Calculated properties

r²SCAN+rVV10 gives GaGeCO6 (Cmce) a net magnetization of 0.00 μB per atom.
DFT (r2SCAN) gives Ni6Ga3SiAs2 (Pmn21) a net magnetization of 0.00 μB per atom.
r²SCAN+U predicts that ZnFe3(P2O7)2 (P21/c) (remark: the magnetic order is undecided) has a net magnetization of 0.18 μB per atom.
r²SCAN+rVV10 predicts that WPN3 (P-6m2) has a net magnetization of 0.00 μB per atom.
DFT (r2SCAN) predicts that ZrNbAl (Pmmm) has a net magnetization of 0.00 μB per atom.
DFT (r2SCAN) predicts that K2Tc(BO3)2 (R-3m) has a net magnetization of 0.00 μB per atom.
DFT (r2SCAN) predicts that CsAgS (P4/nmm) has a net magnetization of 0.00 μB per atom.
DFT (r2SCAN) predicts that ScHf5Nb2Mn8Fe3 (P-6m2) has a net magnetization of 0.25 μB per atom.
r²SCAN+rVV10 gives Ga2Sn2O5 (C2) a net magnetization of 0.00 μB per atom.
DFT (r2SCAN) predicts that Sc2MoO5 (P42/m) has a net magnetization of 0.00 μB per atom.
DFT (r2SCAN) predicts that SrNi5P3 (Cmcm) has a net magnetization of 0.00 μB per atom.
r²SCAN+rVV10 gives Al4Ge3SiSe4 (P3m1) a net magnetization of 0.00 μB per atom.
r²SCAN+rVV10 gives GaReI6 (P21/m) a net magnetization of 0.00 μB per atom.
DFT (r2SCAN) predicts that TiNb2Fe6Sn3 (Immm) has a net magnetization of 0.00 μB per atom.
r²SCAN+U gives RbLiFe2O4 (P-62c) a net magnetization of 0.00 μB per atom.
r²SCAN+U gives Ni2CoMoO6 (P-1) a net magnetization of 0.00 μB per atom.
DFT (r2SCAN) gives Ti2RuO (P4/mmm) a net magnetization of 0.00 μB per atom.
DFT (r2SCAN) gives SrCaAgF5 (Pna21) a net magnetization of 0.00 μB per atom.
DFT (r2SCAN) gives SrGePN3 (C2/m) a net magnetization of 0.00 μB per atom.
DFT (r2SCAN) gives BaLa5Ir3 (C2/m) (remark: the magnetic order is undecided) a net magnetization of 0.03 μB per atom.
r²SCAN+rVV10 predicts that MgNiGe3As4 (P-1) has a net magnetization of 0.00 μB per atom.
r²SCAN+rVV10 predicts that Ra2Sr2Ag2PbBi2Te6 (R-3m) has a net magnetization of 0.00 μB per atom.
DFT (r2SCAN) gives Ba2Sc2Te5 (Immm) a net magnetization of 0.00 μB per atom.
hybrid DFT (HSE06) gives LiCuPO4 (Pnma) a net magnetization of 0.00 μB per atom.
r²SCAN+rVV10 gives Ca4GeSi4O14·5H2O (P1) a net magnetization of 0.00 μB per atom.
r²SCAN+rVV10 gives ZnGeSb2 (R3m) a net magnetization of 0.00 μB per atom.
r²SCANh predicts that NaLiGa2Te4 (I-4) has a net magnetization of 0.00 μB per atom.
r²SCAN+rVV10 predicts that ScWAs3 (Pbcm) has a net magnetization of 0.00 μB per atom.
r²SCAN+U predicts that BaCr2RuO6 (P-1) (remark: the magnetic order is undecided) has a net magnetization of 0.40 μB per atom.
r²SCAN+U+rVV10 predicts that Ga2TiO4Se (I4/mmm) has a net magnetization of 0.00 μB per atom.
r²SCAN+rVV10 predicts that LaHfSbO6 (P21/m) has a net magnetization of 0.00 μB per atom.
DFT (r2SCAN) predicts that Ba3Nb2O8 (C2/m) has a net magnetization of 0.00 μB per atom.